formula  case  functional  remark  molecular adsorption energy, E(surface + molecule) − E(surface) − E(molecule) [eV]
a-SiO$_{2}$ (4.1 OH/nm²)  1-hexyne adsorbed, A = 1.45 nm² per cell  rev-vdW-DF2//r2SCAN+rVV10  not checked against measurements; one patch of a glass that a learned potential made; the slab has a lower form  -0.89
amorphous Si$_{3}$N$_{4}$ with 4.3 NH$_{2}$ and 4.3 NH per 100 Å² of surface  RuO4 adsorbed on a full inhibitor layer of CF3COOH (bound by CF3COOH + NH2* → C2O2F3* + NH3; 3.4 per nm²), less one molecule per cell,, A = 1.16 nm² per cell  optB88-vdW//r2SCAN+rVV10  not checked against measurements; one patch of a glass that a learned potential made; the slab has a lower form  -0.65
bare W(110)  dichlorobis(cyclopentadienyl)hafnium adsorbed on a full inhibitor layer of (dimethylamino)trimethylsilane (bound by SiMe3(NMe2) → SiC5H14N* + ½ H2; 2.0 per nm²), less one molecule per cell,, 1.48 nm² cell  rev-vdW-DF2//r2SCAN+rVV10  not checked against measurements  -1.59
bare Cu(111)  bis(ethylcyclopentadienyl)ruthenium adsorbed on a full inhibitor layer of 1-hexyne (bound by BuCCH → C6H9* + ½ H2; 6.1 per nm²), less one molecule per cell,, 1.48 nm² cell  optB88-vdW//r2SCAN+rVV10  not checked against measurements  -1.00
bare Ru(0001) slab  p-toluidine adsorbed, A = 1.01 nm² per cell  optB88-vdW//r2SCAN+rVV10  not checked against measurements  -2.86
amorphous Al2O3 with 7.2 OH per nm²  MoCl5 adsorbed on a full inhibitor layer of methanesulfonic acid (bound by MeSO3H + OH* → CH3SO3* + H2O; 3.6 per nm²), less one molecule per cell,, 1.11 nm² cell  r2SCAN+rVV10  not checked against measurements; includes a rearrangement of the surface; one patch of a glass that a learned potential made; the adsorbed precursor has a lower state, perhaps behind a barrier; the slab has a lower form  -1.13
bare TiN(100)  dichlorodimethylsilane adsorbed, 1.16 nm² cell  optB88-vdW//r2SCAN+rVV10  not checked against measurements  -1.43